Simulation summary

Compound	Symmetry	Case	measured	Theory	Remark	Result
In₅N₄As	Imm2	-	-	r²SCAN+rVV10	-	near-Fermi-level density of states (DOS, window half-width ≈ 0.2 eV) 0.082 states/eV per atom
Sn₃As₄	P4̄3m	-	-	PET-OMAD-S (machine-learned potential)	-	average volume per atom 27 Å^3/atom
LaNiSb	P63/mmc	-	-	GGA-PBEsol	-	near-Fermi-level density of states (DOS, window half-width ≈ 0.2 eV) 0.506 states/eV per atom
Hf2TiZr6Ag3	Cmmm	+1.5% biaxial strain in the (001) plane	-	WC	-	near-Fermi-level density of states (DOS, window half-width ≈ 0.4 eV) 0.896 states/eV per atom
CaLaS2	P4/mmm	-	-	PET-MAD-S 1.6 (machine-learned potential)	-	average volume per atom 25 Å^3/atom
ordered Ba₀.₅Sr₀.₅O₂	Amm2	-	-	HSE06	-	average volume per atom 19 Å^3/atom
Zn₃Sc₂Os	P4/mmm	-	-	WC	doubtful: it includes the strain energy of another functional's geometry	ΔEf -0.3 eV per atom
NaCaP	F-43m	-	-	MS0	-	average volume per atom 26 Å^3/atom
CsLuGaF₇	Amm2	-	-	GGA-PBEsol	-	average volume per atom 15 Å^3/atom
Ba3SiO	Imma	-	-	GGA-PBEsol	-	average volume per atom 30 Å^3/atom
KSrP	F-43m	-	-	MS2	-	average volume per atom 34 Å^3/atom
L12 trinickel aluminide	-	+1% uniaxial strain along [001]	unstrained Ni3Al (Cu3Au type, Pm-3m): band gap 0 eV (a metal, no gap)	vdW-DF2	-	theoretical bandgap energy 0.0 eV
Mn₂GaSi	P4/mmm	-	-	LDA+SOC	-	near-Fermi-level density of states (DOS, window half-width ≈ 0.2 eV) 0.749 states/eV per atom; maximum site-projected spin moment 1.833 Bohr magnetons; maximum absolute site-resolved orbital moment m_orb 0.028 Bohr magnetons
AgAlF₆	R3̄	-	-	HSE06	doubtful: a missing or small moment may come from starting with too little spin, or none	theoretical bandgap energy 0.0 eV
Pt₂AgZn	Pmmm	-	-	SCAN	-	theoretical bandgap energy 0.0 eV
Sc₄S₂TeSeH₄	C2/m	-	-	GGA-PBEsol	doubtful	εs 22